{"compound": "zincblende indium(III) phosphide", "space_group": "F4̄3m", "system": "As_{In}, charge +2, no free-carrier scattering, 1e20 defects/cm³", "method": "r²SCAN + T-matrix and Boltzmann transport", "remark": "this method missed its lab check on dopants that give free carriers; the defect's scattering is probably a little low", "lattice thermal conductivity κL at 200 K [W/(m K)]": 46.8, "lattice thermal conductivity κL at 400 K [W/(m K)]": 25.0, "lattice thermal conductivity κL at 600 K [W/(m K)]": 16.6}
{"compound": "loss of NH₂⁺ from gaseous CoF(NH₂)⁺ to leave neutral CoF", "method": "ωB97M-V//ωB97X-D3(BJ)", "remark": "not checked against measurements; a ground state's spin is unsure; spin-contaminated", "energy change on dissociation at 0 K [eV]": 5.28}
{"compound": "N3≡Ga• dangling bond near the SiO₂/Al₀.₂₅Ga₀.₇₅N polar-face interfaces", "system": "0.6 Å into the Al0.25Ga0.75N from interface 1, the metal face, (0001), of Al0.25Ga0.75N against SiO2, total charge 0, reaction: Ga• + HF → Ga-F + H", "method": "HSE06", "remark": "one path at one site in one model; the released atom ends up bonded, not free; an end point may not be fully relaxed; the start is hardly a minimum; not checked against measurements", "initial-state energy relative to the isolated neutral dangling bond and gas-phase HF [eV]": -0.43}
{"compound": "a 2-atom Ni cluster on bare AlN(10-10)", "system": "lowest form found, unreacted with the surface", "method": "r²SCAN+rVV10", "remark": "this method missed its lab check", "Eb/n relative to isolated adatoms (positive = attractive) [eV]": 0.61, "energy required to detach a single atom from the cluster onto the bare surface as an isolated adatom [eV]": 1.22, "excess energy per atom relative to the bulk metal [eV]": 1.40, "binding energy per atom relative to free atoms (positive = bound) [eV]": 3.45}
{"compound": "the gas-phase dissociative ionization e⁻ + Ti(tBu)Cl3 → TiCl3⁺ + tBu + 2 e⁻", "method": "r²SCAN-D4//ωB97X-D3(BJ)", "remark": "not checked against measurements", "thermodynamic threshold energy at 0 K [eV]": 10.65}
{"compound": "pristine Cu(111)", "system": "reaction HfCp(NMe2)3 → Hf(C5H5)(NMe2)2* + NMe2* (HfCp(NMe2)3 = (cyclopentadienyl)tris(dimethylamido)hafnium) at a full inhibitor layer of CF3COOH (bound by CF3COOH → C2O2F3* + ½ H2; 6.1 per nm²), 1.48 nm² cell, gas at 10 Pa", "method": "transition-state theory on rev-vdW-DF2//r²SCAN+rVV10", "remark": "not checked against measurements; a lower path may exist; from a constrained structure, not a true saddle; the adsorbed precursor is ionized, so this holds only at about one per cell; the inhibitors move aside, over an unknown barrier; with estimated vibrations", "log10 of the forward rate constant from the adsorbed state (s⁻¹) at 250 °C": -51.4}
{"compound": "Ta(HBr)NBr adsorbed on the N-terminated (101̄1) surface of ε-TaN", "method": "r²SCAN+rVV10//rev-vdW-DF2", "remark": "the same calculation in rev-vdW-DF2 missed its lab check; some starts fell apart, so it may be short-lived", "E_form using solid Ta and HBr, NH₃ and H₂ gases as references [eV]": -3.80}
{"compound": "a-In-Ga-O (cation ratio In:Ga = 1:2)", "system": "O atom (bonded to 2 In and 1 Ga; 2.41 Å from the defect) at interstitial H (charge -1; as a hydroxyl; nearest metals Ga at 2.4 Å, In at 2.5 Å, In at 2.8 Å, Ga at 2.9 Å and Ga at 3.0 Å)", "method": "HSE06 on r²SCAN geometries", "remark": "such values missed their lab check; a learned potential made the glass; it may ionize in a larger cell; metals trap two of the electrons, and in HSE06 such forms are almost never as stable as charge +1", "C_Q (e²qQ/h) of ¹⁷O [MHz]": 5.53}